Simulation summary

An In atom (bonded to 5 O; 2.24 Å from the defect) at an O vacancy (charge +2; the missing O was bonded to 1 In and 2 Zn; nearest metals In at 2.2 Å, Zn at 2.4 Å, Zn at 2.5 Å, Ga at 2.7 Å and Ga at 2.8 Å) in amorphous-phase InGaZnO4 was studied in DFT (r2SCAN) (remark: such values missed their lab check, which had only other elements; a learned potential made the glass; the sign means little, as η is near 1), where its C_Q(¹¹⁵In) equals 207 MHz and its quadrupolar asymmetry parameter η_Q equals 0.95.